Calculated properties

Mo (space group Im-3m, no. 229), Ti_Mo-B_i pair, 108-site supercell, 2.23 Å apart, sharing 2 host neighbours, B beside 5 Mo by r²SCAN (remark: not checked against measurements; the interaction reaches far, so further shells and periodic images may matter) => binding energy (positive if they attract) 0.043 eV
Ru (ruthenium) (space group P6_3/mmc, hexagonal), Si-F complex (substitutional Si and off-center substitutional F on two Ru sites), 3.64 Å pair in a 96-site cell, parent sites 4.27 Å apart, 3 host atoms common to both first shells, F–Ru coordination number 3 by r²SCAN (remark: this method missed its lab check on indium's pairs in Cu and Ag; may include binding to the vacancy beside F; the interaction reaches far, so further shells and periodic images may matter) => binding energy (positive if they attract) -0.140 eV